Al2NAs (space group No. 156) by r2SCAN+SOC (remark: doubtful: the k-mesh, or the interpolation on it, may be too coarse) → density of states within about 0.2 eV of the Fermi level 0.227 states/eV per atom
rhombohedral BiAlO3 by DFT-PBEsol → mean electron mass 0.40 electron masses
WNb2VO8 (space group Pm), +1.5% uniaxial strain along [100] by DFT-PBEsol → spin polarisation near the Fermi level 21.08 %, largest spin moment on one atom 1.207 μB, energy relative to the unstrained cell 1.269 meV/atom, uniaxial stress, positive in tension 2.359 GPa
Au2CuSn (space group No. 156), under 8 GPa pressure by DFT-PBEsol → density of states within about 0.4 eV of the Fermi level 0.346 states/eV per atom
TiTaO4 (space group No. 115) by DFT (r2SCAN) → volume 10.3 Å³ per atom
SnGe (space group No. 119), under 2 GPa pressure by PET-OMAD-S (machine-learned potential) → volume 21.9 Å³ per atom
Al5P3As2 (space group No. 160), +2% [0001] uniaxial strain by DFT-PBE → energy relative to the unstrained cell 3.684 meV/atom, uniaxial stress, positive in tension 2.697 GPa
manganese pyroantimonate (Mn2Sb2O7) (space group No. 227) by DFT (r2SCAN) → net moment 0.00 μB per atom
GaAl3O6 (space group No. 146), (0001) in-plane biaxial strain of +1.5%, no out-of-plane cell relaxation by DFT (LDA) → energy relative to the unstrained cell 7.530 meV/atom, mean in-plane stress, positive in tension 9.067 GPa
HgBi3 (space group No. 139) by DFT-PBEsol (remark: doubtful) → density of states within about 0.2 eV of the Fermi level 0.536 states/eV per atom
YScSb4 (space group No. 38), (100) in-plane biaxial strain of -3.6%, no out-of-plane cell relaxation by DFT-PBE → mean distance to the nearest neighbour 3.058 Å, shortest distance from Sc to its first shell of neighbours 3.067 Å, longest distance from Sc to its first shell of neighbours 3.161 Å
indium(II) sulfide (InS), sheet, in-plane uniaxial ε = -1.5%, ⊥ shortest lattice translation by HSE06@PBE → theoretical band gap 2.89 eV
Ba2LaRuO6 (space group No. 148) by SevenNet-0 (machine-learned potential) → energy of formation -2.41 eV per atom
mercury(II) telluride (HgTe) (space group No. 216) by DFT-PBEsol (remark: doubtful) → longitudinal speed of sound in a polycrystal 2.764 km/s, transverse speed of sound in a polycrystal 1.316 km/s, elastic Debye temperature 135.3 K [observed: longitudinal speed of sound 2.76 km/s (298 K), Debye temperature 143 K (zincblende, T → 0 limit, from elastic constants, ultrasonic pulse superposition)]
Cd4Hg2S3Se3 (space group No. 156) by DFT-PBE (remark: doubtful: the gap is so narrow that the bands may be crossed or inverted) → theoretical band gap 0.05 eV
alpha-lithium metaborate, -1.5% [001] uniaxial strain by DFT-PBEsol → energy relative to the unstrained cell 0.506 meV/atom, uniaxial stress, positive in tension -0.613 GPa
YScInN3 (space group P3m1) by GW (G0W0@PBE) → theoretical band gap 1.98 eV
TiMoN2 (space group No. 164) by DFT-PBEsol (remark: without LO-TO splitting) → top optical phonon 622 cm⁻¹
Zn3SeTe2 (space group No. 119), -1.2% [001] uniaxial strain by SevenNet-l3i5 (machine-learned potential) → energy relative to the unstrained cell 0.371 meV/atom, uniaxial stress, positive in tension -0.356 GPa
Na2CuF4 (space group No. 14), +2% [010] uniaxial strain by DFT-PBE → longest distance from Na to its first shell of neighbours 2.772 Å, mean transverse strain -0.665 %
FePtCo (space group No. 156) by PET-OMat-S (machine-learned potential) → volume 13.1 Å³ per atom
TaTiPd2Si4 (space group Pm) by DFT-PBE → volume 15.3 Å³ per atom
Cd4SeS3 (space group Pm-3m) by DFT (LDA) (remark: doubtful) → density of states within about 0.2 eV of the Fermi level 0.110 states/eV per atom
Pt4Ni4Ge3Ti5 (space group No. 6) by DFT-PBEsol → density of states within about 0.4 eV of the Fermi level 0.639 states/eV per atom
In6P5As (space group No. 156) by DFT-PBE → energy of formation -0.22 eV per atom
Al7P2As5 (space group R3m) by DFT-PBE → energy of formation -0.52 eV per atom
Ni4GeSn (space group P-6m2) by DFT (r2SCAN) → volume 12.6 Å³ per atom
alpha-dialuminum trisulfide (space group No. 169), (0001) biaxial strain, ε = -1% by DFT-PBE → strain normal to the (0001) plane 0.655 %
InAl2As3 (space group No. 156), fixed GaAl2As3 cell by PET-MAD-S 1.6 (machine-learned potential) → elastic constant C44 29.47 GPa
Ge2Bi2Se5 (space group P-3m1) by DFT (LDA) → theoretical band gap 0.00 eV
HfWN2 (space group No. 164) by DFT-PBEsol → density of states within about 0.4 eV of the Fermi level 0.269 states/eV per atom, energy relative to the C2/m order 33.49 meV/atom
CdMnO3 (space group No. 140) by PET-OMat-S (machine-learned potential) → highest zone-centre vibration of the computed cell 626.3 cm⁻¹